Calculated properties

Q: What does hybrid DFT (HSE06) give for Fe substituting for Li (Fe_Li) in ferroelectric LiTaO3 in #161 (sublattice concentration 1/8) (remark: doubtful: it includes the strain energy of another functional's geometry)?
A: The substitution energy is 3.62 eV.